SrCr2O4 in Pnma by HSE06 -> sizes of the largest moments within atomic spheres (Cr) 2.48 μB
In2SnZn in P4/mmm by r2SCAN -> states at the Fermi level per eV per atom of its element (Zn 3d) 0.008, states at the Fermi level per eV per atom of its element (In 5s) 0.14, states at the Fermi level per eV per atom of its element (In 5p) 0.32, states at the Fermi level per eV per atom of its element (Sn 5s) 0.10, states at the Fermi level per eV per atom of its element (Sn 5p) 0.48
AuRu2Sc3 in P4/mmm by r2SCAN -> energy of formation -0.75 eV/atom
Li2HoIO6 in R-3 by r2SCAN -> distance to the next valence band 0.00 eV
GaNi5Zn2 in I4/mmm by r2SCAN -> reflectance (450 nm) 48 %, reflectance (550 nm) 59 %, reflectance (633 nm) 64 %, reflectance (650 nm) 65 %
Au4In5La in C2/m by r2SCAN -> resistivity times mean free path along worst axis 27.0 ×10⁻¹⁶ Ω m²
Sc2AgSn in P4/mmm by r2SCAN -> electrons per atom (filled shells, Sn 5p) 3.4, band centre from the Fermi level (filled shells, Sn 5p) -2.71 eV
CaY4Zn5 in P4/mmm by r2SCAN -> interband ε2 (0.5 eV) 32, interband ε2 (0.75 eV) 21, interband ε2 (1 eV) 20, interband ε2 (1.25 eV) 17, interband ε2 (1.5 eV) 17, interband ε2 (2 eV) 16
Fe2Pt5 in C2/c by r2SCAN -> field gradient Vzz (Fe) -1.20 ×10²¹ V/m², field gradient's asymmetry (Fe) 0.81
C2CuInZr4 in P-6m2 by r2SCAN -> states at the Fermi level 0.60 per eV per atom
GaHg3I in P1 by r2SCAN+rVV10 -> nearest neighbours (Hg–Ga) 2.70 Å, nearest neighbours (Ga–I) 2.79 Å
AgMnSeF2 in P4/mmm by r2SCAN -> states at the Fermi level per eV per atom of its element (Ag 4d) 0.12, states at the Fermi level per eV per atom of its element (Mn 3d) 0.34, states at the Fermi level per eV per atom of its element (Se 4p) 0.50, states at the Fermi level per eV per atom of its element (F 2p) 0.061